First-principles data

ScNi2Si2 (I4/mmm), r2SCAN structure | r²SCAN + Boltzmann transport with a constant mean free path (remark: this method missed its lab check) | effective carrier density derived from the magnitude of the averaged Hall coefficient at 295 K 9.75 ×10²² cm⁻³ | μH/λ at 295 K (mean free path λ in nm) 0.701 cm² V⁻¹ s⁻¹
sodium (Na) (Im-3m), r2SCAN structure | r²SCAN + Boltzmann transport with a constant mean free path (remark: this method missed its lab check) | effective carrier density derived from the magnitude of the averaged Hall coefficient at 295 K 2.66 ×10²² cm⁻³ | μH/λ at 295 K (mean free path λ in nm) 1.65 cm² V⁻¹ s⁻¹
ZrNiBi (F-43m), r2SCAN structure | PBEsol + Boltzmann transport with a constant mean free path (remark: the same calculation in r2SCAN missed its lab check) | effective carrier density derived from the magnitude of the averaged Hall coefficient at 295 K 3.43 ×10²² cm⁻³ | μH/λ at 295 K (mean free path λ in nm) 1.38 cm² V⁻¹ s⁻¹
Mo2CoB2 (Immm), r2SCAN structure, axes a < b < c | r²SCAN + spin-orbit coupling + Boltzmann transport with a constant mean free path (remark: the same calculation in r2SCAN missed its lab check) | effective carrier density derived from the magnitude of the averaged Hall coefficient at 295 K 8.42 ×10²² cm⁻³ | μH/λ at 295 K (mean free path λ in nm) 0.696 cm² V⁻¹ s⁻¹
BaPtAs2 (Cmcm), r2SCAN structure, axes c < a < b | PBEsol + Boltzmann transport with a constant mean free path (remark: the same calculation in r2SCAN missed its lab check; so anisotropic that a polycrystal's value can lie far from the mean) | effective carrier density derived from the magnitude of the averaged Hall coefficient at 295 K 4.86 ×10²² cm⁻³ | μH/λ at 295 K (mean free path λ in nm) 0.595 cm² V⁻¹ s⁻¹
Hf2Co (Fd-3m), r2SCAN structure | HSE06 + Boltzmann transport with a constant mean free path (remark: the same calculation in r2SCAN missed its lab check) | effective carrier density derived from the magnitude of the averaged Hall coefficient at 295 K 4.59 ×10²² cm⁻³ | μH/λ at 295 K (mean free path λ in nm) 0.610 cm² V⁻¹ s⁻¹
YRh3Si2 (P6/mmm), r2SCAN structure | HSE06 + Boltzmann transport with a constant mean free path (remark: the same calculation in r2SCAN missed its lab check; so anisotropic that a polycrystal's value can lie far from the mean) | effective carrier density derived from the magnitude of the averaged Hall coefficient at 295 K 1.65 ×10²² cm⁻³ | μH/λ at 295 K (mean free path λ in nm) 2.32 cm² V⁻¹ s⁻¹
MoB (I41/amd), r2SCAN structure | HSE06 + Boltzmann transport with a constant mean free path (remark: the same calculation in r2SCAN missed its lab check) | effective carrier density derived from the magnitude of the averaged Hall coefficient at 295 K 6.65 ×10²² cm⁻³ | μH/λ at 295 K (mean free path λ in nm) 0.891 cm² V⁻¹ s⁻¹
tetragonal Nb5Ge3, r2SCAN structure | r²SCAN + Boltzmann transport with a constant mean free path (remark: this method missed its lab check; the bands' parts of the mean Hall coefficient nearly cancel, so unequal scattering could change even its sign) | effective carrier density derived from the magnitude of the averaged Hall coefficient at 295 K 1.53 ×10²² cm⁻³ | μH/λ at 295 K (mean free path λ in nm) 1.86 cm² V⁻¹ s⁻¹
Pd3Tl2S2 (R-3m), r2SCAN structure | r²SCAN + spin-orbit coupling + Boltzmann transport with a constant mean free path (remark: the same calculation in r2SCAN missed its lab check) | effective carrier density derived from the magnitude of the averaged Hall coefficient at 295 K 0.885 ×10²² cm⁻³ | μH/λ at 295 K (mean free path λ in nm) 2.51 cm² V⁻¹ s⁻¹
Ba3Sn5 (Cmcm), r2SCAN structure, axes b < a < c | r²SCAN + Boltzmann transport with a constant mean free path (remark: this method missed its lab check; the bands' parts of the mean Hall coefficient nearly cancel, so unequal scattering could change even its sign) | effective carrier density derived from the magnitude of the averaged Hall coefficient at 295 K 1.82 ×10²² cm⁻³ | μH/λ at 295 K (mean free path λ in nm) 0.847 cm² V⁻¹ s⁻¹
copper germanium sulfide (Cu2GeS3) (Imm2), r2SCAN structure, axes a < c < b | r²SCAN + Boltzmann transport with a constant mean free path (remark: this method missed its lab check; its Fermi surface is small, so slight doping could change this greatly; it has a gap, or nearly one, in some functional, so may be no metal; so anisotropic that a polycrystal's value can lie far from the mean) | effective carrier density derived from the magnitude of the averaged Hall coefficient at 295 K 0.00952 ×10²² cm⁻³ | μH/λ at 295 K (mean free path λ in nm) 10.1 cm² V⁻¹ s⁻¹
NbRh (P4/mmm), r2SCAN structure | HSE06 + Boltzmann transport with a constant mean free path (remark: the same calculation in r2SCAN missed its lab check; the lattice has imaginary phonons at 295 K in one or more functionals) | effective carrier density derived from the magnitude of the averaged Hall coefficient at 295 K 8.26 ×10²² cm⁻³ | μH/λ at 295 K (mean free path λ in nm) 1.29 cm² V⁻¹ s⁻¹
BaRu3Sn6 (Cmcm), r2SCAN structure, axes c < a < b | PBEsol + Boltzmann transport with a constant mean free path (remark: the same calculation in r2SCAN missed its lab check; so anisotropic that a polycrystal's value can lie far from the mean) | effective carrier density derived from the magnitude of the averaged Hall coefficient at 295 K 0.774 ×10²² cm⁻³ | μH/λ at 295 K (mean free path λ in nm) 2.29 cm² V⁻¹ s⁻¹
Ca2Hg (Pnma), r2SCAN structure, axes b < a < c | PBEsol + Boltzmann transport with a constant mean free path (remark: the same calculation in r2SCAN missed its lab check; so anisotropic that a polycrystal's value can lie far from the mean) | effective carrier density derived from the magnitude of the averaged Hall coefficient at 295 K 0.762 ×10²² cm⁻³ | μH/λ at 295 K (mean free path λ in nm) 3.68 cm² V⁻¹ s⁻¹
SrGaSn (P63/mmc), r2SCAN structure | PBEsol + Boltzmann transport with a constant mean free path (remark: the same calculation in r2SCAN missed its lab check; so anisotropic that a polycrystal's value can lie far from the mean) | effective carrier density derived from the magnitude of the averaged Hall coefficient at 295 K 0.267 ×10²² cm⁻³ | μH/λ at 295 K (mean free path λ in nm) 4.08 cm² V⁻¹ s⁻¹
PtPb3Bi (P42/mnm), r2SCAN structure | r²SCAN + spin-orbit coupling + Boltzmann transport with a constant mean free path (remark: the same calculation in r2SCAN missed its lab check; without dispersion, so weakly bound layers or chains may lie too far apart; the mean Hall coefficient's sign depends on the scattering that is assumed) | effective carrier density derived from the magnitude of the averaged Hall coefficient at 295 K 2.94 ×10²² cm⁻³ | μH/λ at 295 K (mean free path λ in nm) 0.776 cm² V⁻¹ s⁻¹
CaPdAl (Pbcm), r2SCAN structure, axes c < a < b | r²SCAN + spin-orbit coupling + Boltzmann transport with a constant mean free path (remark: the same calculation in r2SCAN missed its lab check; so anisotropic that a polycrystal's value can lie far from the mean) | effective carrier density derived from the magnitude of the averaged Hall coefficient at 295 K 1.13 ×10²² cm⁻³ | μH/λ at 295 K (mean free path λ in nm) 2.62 cm² V⁻¹ s⁻¹
Nb5Cu4Si4 (I4/m), r2SCAN structure | r²SCAN + Boltzmann transport with a constant mean free path (remark: this method missed its lab check; the bands' parts of the mean Hall coefficient nearly cancel, so unequal scattering could change even its sign) | effective carrier density derived from the magnitude of the averaged Hall coefficient at 295 K 5.41 ×10²² cm⁻³ | μH/λ at 295 K (mean free path λ in nm) 0.408 cm² V⁻¹ s⁻¹
Hf5Pd9P7 (Amm2), r2SCAN structure, axes a < c < b | PBEsol + Boltzmann transport with a constant mean free path (remark: the same calculation in r2SCAN missed its lab check; so anisotropic that a polycrystal's value can lie far from the mean) | effective carrier density derived from the magnitude of the averaged Hall coefficient at 295 K 2.60 ×10²² cm⁻³ | μH/λ at 295 K (mean free path λ in nm) 0.427 cm² V⁻¹ s⁻¹
LaAuSn (P63mc), r2SCAN structure | r²SCAN + spin-orbit coupling + Boltzmann transport with a constant mean free path (remark: the same calculation in r2SCAN missed its lab check; its Fermi surface is small, so slight doping could change this greatly) | effective carrier density derived from the magnitude of the averaged Hall coefficient at 295 K 0.111 ×10²² cm⁻³ | μH/λ at 295 K (mean free path λ in nm) 2.07 cm² V⁻¹ s⁻¹
MoPt2-type WPt2, r2SCAN structure, axes a < b < c | HSE06 + Boltzmann transport with a constant mean free path (remark: the same calculation in r2SCAN missed its lab check; so anisotropic that a polycrystal's value can lie far from the mean) | effective carrier density derived from the magnitude of the averaged Hall coefficient at 295 K 5.04 ×10²² cm⁻³ | μH/λ at 295 K (mean free path λ in nm) 1.32 cm² V⁻¹ s⁻¹
Y3AlC (Pm-3m), r2SCAN structure | HSE06 + Boltzmann transport with a constant mean free path (remark: the same calculation in r2SCAN missed its lab check; its Fermi surface is small, so slight doping could change this greatly) | effective carrier density derived from the magnitude of the averaged Hall coefficient at 295 K 0.0402 ×10²² cm⁻³ | μH/λ at 295 K (mean free path λ in nm) 7.36 cm² V⁻¹ s⁻¹
LaSn2 (Cmmm), r2SCAN structure, axes a < c < b | r²SCAN + spin-orbit coupling + Boltzmann transport with a constant mean free path (remark: the same calculation in r2SCAN missed its lab check) | effective carrier density derived from the magnitude of the averaged Hall coefficient at 295 K 1.83 ×10²² cm⁻³ | μH/λ at 295 K (mean free path λ in nm) 1.64 cm² V⁻¹ s⁻¹
Pt5SiSb (P4/mmm), r2SCAN structure | r²SCAN + Boltzmann transport with a constant mean free path (remark: this method missed its lab check) | effective carrier density derived from the magnitude of the averaged Hall coefficient at 295 K 2.64 ×10²² cm⁻³ | μH/λ at 295 K (mean free path λ in nm) 1.44 cm² V⁻¹ s⁻¹
SrNi4Sn2 (I4/mcm), r2SCAN structure | r²SCAN + spin-orbit coupling + Boltzmann transport with a constant mean free path (remark: the same calculation in r2SCAN missed its lab check) | effective carrier density derived from the magnitude of the averaged Hall coefficient at 295 K 8.77 ×10²² cm⁻³ | μH/λ at 295 K (mean free path λ in nm) 0.462 cm² V⁻¹ s⁻¹
HfRhSn (P-62c), r2SCAN structure | r²SCAN + spin-orbit coupling + Boltzmann transport with a constant mean free path (remark: the same calculation in r2SCAN missed its lab check; so anisotropic that a polycrystal's value can lie far from the mean) | effective carrier density derived from the magnitude of the averaged Hall coefficient at 295 K 0.496 ×10²² cm⁻³
SrNiSn3 (I4mm), r2SCAN structure | LAK + Boltzmann transport with a constant mean free path (remark: the same calculation in r2SCAN missed its lab check) | effective carrier density derived from the magnitude of the averaged Hall coefficient at 295 K 4.95 ×10²² cm⁻³ | μH/λ at 295 K (mean free path λ in nm) 0.627 cm² V⁻¹ s⁻¹
Ba3Ge5 (Cmcm), r2SCAN structure, axes b < a < c | LAK + Boltzmann transport with a constant mean free path (remark: the same calculation in r2SCAN missed its lab check) | effective carrier density derived from the magnitude of the averaged Hall coefficient at 295 K 3.08 ×10²² cm⁻³ | μH/λ at 295 K (mean free path λ in nm) 0.548 cm² V⁻¹ s⁻¹
Mg3Au (P-3c1), r2SCAN structure | PBEsol + Boltzmann transport with a constant mean free path (remark: the same calculation in r2SCAN missed its lab check) | effective carrier density derived from the magnitude of the averaged Hall coefficient at 295 K 9.59 ×10²² cm⁻³ | μH/λ at 295 K (mean free path λ in nm) 0.412 cm² V⁻¹ s⁻¹
niobium tin carbide MAX phase, r2SCAN structure | LAK + Boltzmann transport with a constant mean free path (remark: the same calculation in r2SCAN missed its lab check) | effective carrier density derived from the magnitude of the averaged Hall coefficient at 295 K 2.78 ×10²² cm⁻³ | μH/λ at 295 K (mean free path λ in nm) 1.91 cm² V⁻¹ s⁻¹
Zr3Ga5 (Cmcm), r2SCAN structure, axes b < a < c | LAK + Boltzmann transport with a constant mean free path (remark: the same calculation in r2SCAN missed its lab check) | effective carrier density derived from the magnitude of the averaged Hall coefficient at 295 K 0.998 ×10²² cm⁻³ | μH/λ at 295 K (mean free path λ in nm) 2.73 cm² V⁻¹ s⁻¹